First-principles data

Calculations on orthorhombic InGaPSb [Pmm2, no. 25] (+3% axial strain along [100] at fixed cross-section) with HSE06 yield a calculated band gap of 0.51 eV. With vdW-DF-cx, we obtain for monoclinic Cs4TeSeS4 [Cm, no. 8] a calculated band gap of 1.12 eV. With SG4, we obtain for L12 Pd3Sn [Pm-3m, no. 221] (+1.5% (111) biaxial strain) a calculated band gap of 0.00 eV. With HSE06, we obtain for tetragonal Ba2Sc2Si2O [I4/mmm, no. 139] a calculated band gap of 0.00 eV. With r²SCAN-L, we obtain for tetragonal Lu2WMo [P4mm, no. 99] a calculated band gap of 0.00 eV. With DD-r²SCANH, we obtain for RbPbTlBr6 [P312] (+1.5% biaxial strain in the (11-20) plane, other dimensions held) a calculated band gap of 3.41 eV. Calculations on orthorhombic B5N3PAs [Imm2, no. 44] ((100) in-plane biaxial strain of +4.5%, no out-of-plane cell relaxation) with LDA (remark: doubtful: the gap is so narrow that the bands may be crossed or inverted) yield a calculated band gap of 0.13 eV. Calculations on orthorhombic Ni2Si [Pmmn, no. 59] with AM05 yield a calculated band gap of 0.00 eV. In the lab, Ni2Si (Pnma) shows a band gap of 0 eV (metallic, no gap). Calculations on rhombohedral MgHgZn2Se4 [R3m, no. 160] (constrained to the MgHgZn2S4 lattice) with r²SCAN0+SOC yield a calculated band gap of 2.48 eV. With HSE06, we obtain for orthorhombic HgF2 [Pnma, no. 62] a calculated band gap of 2.66 eV. With r²SCAN+rVV10, we obtain for BaAuH3 [R3m] a calculated band gap of 1.21 eV. Calculations on GaAlB2P4 [Amm2] (-3% biaxial strain in the (001) plane, other dimensions held) with r²SCAN yield a calculated band gap of 0.62 eV.